near-interface oxygen vacancy in a-Al₂O₃/a-InGa₃Zn₂O₈, d = 4.0 Å from interface 2 into a-Al₂O₃, local coordination 3 × Al; HISS (remark: one site in one model; one charge is only metastable; the defect moves or rebonds away from this site; a lower structure may be missing; the same calculation in HSE06 missed its lab check); trap energy ET − EV for the +2/+1 transition, with respect to the a-InGa₃Zn₂O₈ valence band 6.54 eV; trap energy ET − EV for the +2/0 transition, with respect to the a-InGa₃Zn₂O₈ valence band 5.00 eV
amorphous TiO₂ with 4.1 OH/nm², acetic acid adsorbed, surface cell area 1.46 nm², p = 10 Pa; transition-state theory on r2SCAN+rVV10 (remark: not checked against measurements; one patch of a glass that a learned potential made); lg θeq for molecular adsorption at 250 °C, with no reactions considered -1.5
Sn-doped 3C-SiC (F-43m) with 3.7% of the Si sites substituted (1.8×10²¹ cm⁻³), neutral dopants on a regular lattice, r2SCAN cell of the dopant-free crystal, SOC off; HSE06 on r2SCAN geometries (remark: not checked against measurements); Ω_cell × rms electron–dopant matrix element Mkk′ for k and k′ 0.96 Å⁻¹ apart at 0.89 eV from the band edge 4 eV Å³
AlN (aluminum nitride), Bᵢ defect; r2SCAN with HSE06 band edges (remark: a lower state may be missing; an unsure finite-size correction; the host's gap may be too narrow); (3+/2+) thermodynamic transition level above the valence band edge 2.22 eV; (3+/2+) thermodynamic transition level below the conduction band edge 3.38 eV
clean TiN(100), reaction [C6H13S]* + MoCl5 → Cl* + [C6H13S]MoCl4 at a full inhibitor layer of hexanethiol (bound by HexSH → C6H13S* + ½ H2; 5.6 per nm²), 1.78 nm² surface unit cell; optB88-vdW//r2SCAN+rVV10 (remark: not checked against measurements; a higher saddle may lie on the way; from a constrained structure, not a true saddle; the adsorbed precursor is ionized, so this holds only at about one per cell); barrier height measured from the adsorbed state 2.68 eV
(0001) face of α-quartz (SiO₂) carrying 9.7 geminal silanol groups per square nanometre, ordered monolayer of the silanetriol C12H12O3Si (O-H* + R-Si(OH)3 → O-Si(OH)2R* + H2O, R = biphenyl-4-yl); r2SCAN+rVV10 on rev-vdW-DF2 geometries (remark: not checked against measurements; the silanes aren't cross-linked; a small difference, which magnifies errors; at one density or more, includes a rearrangement of the surface); energy change per molecule added on taking the packing density from 3.25 to 4.87 per nm² (negative if energy is released) -0.7 eV
gas-phase oxidative addition Ru(dmbd)(CO)2 + H2 → RuH2(dmbd)(CO)2, dmbd: 2,3-dimethylbutadiene; ωB97X-D3(BJ) (remark: a species has a lower, rearranged form; the path may end in a higher isomer of the product); change in entropy from reactants to products at 298 K and 1 bar -123.8 J/(mol K); ΔZPE of reaction 15.8 kJ mol⁻¹
SiC (space group P6₃mc, hexagonal), sodium interstitial at the 30-degree Si-core basal-plane Shockley partial, 4H polytype, Burgers vector 1/3⟨1-100⟩, line along ⟨11-20⟩, glide plane (0001), core structure: glide set, with its core atoms paired along the line, one defect per 12.3 Å of line; HSE06 on r2SCAN geometries (remark: not checked against measurements); stable q (core site, EF − EV = Eg/2) 1 e; lowest-formation-energy charge state in the bulk crystal, EF at midgap 1 e
substitutional nitrogen impurity (N_O) in an amorphous oxide of In and Ga in the atomic ratio 2:1, site mean, EF set to the CBM, μ values = ½E(N₂) and ½E(O₂); DD-PBE0 (remark: a learned potential made the glass; not checked against measurements, and a related check on crystals missed); charged-state formation energy (q = +1) 5.55 eV; charged-state formation energy (q = -1) 3.78 eV
La at the position of one Hf atom in amorphous HfO₂ between Ru(0001) electrodes, interface 1, 2.6 Å from the electrode's outermost plane, site bonded to 5 O and 3 Ru, 10.5×10¹³ /cm²; PBEsol (remark: one site in one model; includes a wider rearrangement of the stack; only its sign was checked against measurements); ΔSBH for electrons (positive = increase in effective work function) 0.34 eV
the gas-phase insertion MoCl4 + SiCl2 → Mo(SiCl3)Cl3; ωB97X-D3(BJ); change in entropy from reactants to products at 298 K and 1 bar -171.8 J/(mol K); ΔZPE of reaction 6.5 kJ mol⁻¹
amorphous mixed oxide of indium, gallium and zinc in the atomic proportions 1:3:2, O atom (bonded to 2 Ga and 2 Zn; 2.81 Å from the defect) at interstitial H (charge -1; as H on metal; nearest metals Zn at 1.6 Å, In at 2.1 Å, Ga at 2.4 Å, Ga at 3.1 Å and Ga at 3.2 Å); HSE06 on r2SCAN geometries (remark: such values missed their lab check; a learned potential made the glass; usually not the lowest form at this charge; includes a lasting rearrangement of the glass); ¹⁷O quadrupole coupling constant (C_Q) -3.02 MHz
an O vacancy in amorphous InGaZnO4 of low density (5.24 g/cm³), mean over 7 sites with 2 Ga + 1 Zn around the O site; HSE06 (remark: a learned potential made the glass; not checked against measurements; the RPA puts such levels lower in energy); depth of the ε(+2/0) transition level below the CBM, after any downhill hop at each charge -0.02 eV
SiCl₂F₂* → SiCl₂F* + F* step on the Si-terminated IrSi(011) slab (axes b < a < c); rev-vdW-DF2 (remark: this method missed its lab check; further bonds break past the saddle); forward barrier Ea,fwd, referenced to the adsorbed reactant 0.80 eV; apparent activation barrier, referenced to the gas-phase reactant 0.42 eV
monoclinic HfO₂ (space group P2₁/c, monoclinic), Tiᵢ defect, charge -1, spin 1/2, about C1 symmetry, nucleus: Hf with 7 O at 2.03 to 2.25 Å, 5.15 Å from the atom with the most spin; PBEsol on HSE06 geometries; spin-up minus spin-down electron count in the atom's Voronoi cell 0.011 electrons
gas-phase dissociative ionization e⁻ + Ti(C5Me5)(OMe)3 → Ti(C5Me5)(OMe)2⁺ + OCH3 + 2 e⁻; B2GP-PLYP-D3(BJ)//ωB97X-D3(BJ) (remark: not checked against measurements); Eth (thermochemical, 0 K) 9.52 eV
bimolecular gas-phase exchange GeCl₄ + Zn(C₂H₅)₂ → GeCl₃CH₂CH₃ + Zn(C₂H₅)Cl; r2SCAN-D4//ωB97X-D3(BJ) (remark: not checked against measurements); Δ‡H at 298 K (singlet PES, referenced to separated reactants) 53.1 kJ mol⁻¹
GaAs (F-43m) with 6.25% of the Ga atoms replaced by Si (1.4×10²¹ cm⁻³), neutral dopants on a regular lattice, r2SCAN cell of the dopant-free crystal, SOC off; HSE06 on r2SCAN geometries (remark: not checked against measurements); energy of the L valley above the CBM (undoped) 0.414 eV; change in L-valley energy upon doping, measured from the conduction band edge 0.013 eV
amorphous mixed oxide of indium, gallium and zinc in the atomic proportions 2:1:1, O atom (bonded to 3 In and 1 Zn at 1.97 to 2.48 Å), no defects, quench #4; r2SCAN with semicore states (remark: such values missed their lab check; a learned potential made the glass); ¹⁷O quadrupole coupling constant (C_Q) -2.61 MHz
C (space group Fd-3m, cubic), lattice C atom given an initial recoil energy, 4 C nearest neighbours, 184-atom supercell at 0 K, initial velocity ~3° from [-1-1-1] and 69° from the vector to one of those neighbours, aimed to miss the C atom 4.6 Å ahead by 0.2 Å; r2SCAN molecular dynamics (remark: not checked against measurements; run without spin, though a magnetic state lies lower); stored energy of the relaxed damage for a recoil energy of 32.6 eV 18.31 eV
Pt-Ag compound PtAg₃ (space group Pm-3m, cubic), r2SCAN-optimized geometry; r2SCAN + SOC + Boltzmann transport with a constant mean free path (remark: the same calculation in r2SCAN missed its lab check); initial slope dρ_H/dB of the ordinary Hall resistivity at 295 K (negative if electron-like) -1.78 ×10⁻¹⁰ m³/C
amorphous oxide of Ga and Zn in the atomic ratio 1:5, Zn atom (bonded to 3 O; to 4 O without the defect; 2.63 Å from the defect) at an O vacancy holding one H (charge +1; as H on metal; the missing O was bonded to 1 Ga and 2 Zn; nearest metals Ga at 1.9 Å, Zn at 2.0 Å, Zn at 2.6 Å, Zn at 2.8 Å and Zn at 2.9 Å); r2SCAN (remark: not checked against measurements; a learned potential made the glass; includes a lasting rearrangement of the glass; without the cell's charged background, about 0.2 eV higher per unit of positive charge; with the core hole its sign may differ); initial-state Zn 1s binding energy relative to the average for zinc in the defect-free film 0.74 eV; ΔEB(Zn 1s, initial state) with respect to the same site in the defect-free cell 1.13 eV
F/Si(110) at a coverage of one F on every top-layer Si atom, etch step (*Si)(*SiF)2SiF + H(g) → (*SiF)2SiHF + *Si• (H• breaking the Si-Si back bond), 1.25 nm² supercell; HSE06-D3(BJ)//r2SCAN+rVV10 (remark: not checked against measurements); relative energy of the product (separated reactants = 0) -0.85 eV
isolated neutral Hg–Tl atom pair, pair energy minus the sum of the isolated-atom energies, lowest state found; scalar-relativistic MP2 (remark: not checked against measurements; lacks spin-orbit coupling, which matters here); interaction energy at a separation of 1.2 Å 173.7 eV; interaction energy at a separation of 1.3 Å 114.7 eV; interaction energy at a separation of 1.4 Å 75.55 eV; interaction energy at a separation of 1.5 Å 49.96 eV; interaction energy at a separation of 1.6 Å 32.58 eV; interaction energy at a separation of 1.8 Å 13.66 eV